crystal; space group; case; theory; energy relative to the unstrained structure [meV atom⁻¹]; avg. in-plane stress (+ = tension) [GPa]
cubic Cs2 I6 Nb1; Fm-3m; -1.2% (110) biaxial strain; DFT (r2SCAN); 0.956; -0.281